DFT results

Task: estimate the PBEsol result for Cu diffusion along the Σ9 (221)[1-10] STGB in fcc Ir (remark: the same calculation in r2SCAN missed its lab check).
Answer: segregation energy from the Ir lattice interior, most stable bulk site as reference (negative = stable segregation) -0.22 eV